Compound  Case  Theory  Remark  ΔE_ads of the pre-reaction complex (negative when bound) [eV]  Overall reaction energy ΔE (isolated reactants → isolated products) [eV]  Reaction energy ΔE from non-interacting reactants to adsorbed products, desorption not included [eV]  ΔE for desorption of the volatile product [eV]
α-cristobalite SiO2(101) surface with 4.9 single silanol groups/nm²  reaction O-H* + Nb(NtBu)(NEt2)3 → O-Nb(NtBu)(NEt2)2* + HNEt2 (first ligand exchange), calculated in a cell of 1.63 square nanometers  HSE06-D3(BJ)//r2SCAN+rVV10 with a ωB97M-V cluster correction  not checked against measurements  -1.39  -1.71  -2.13  0.41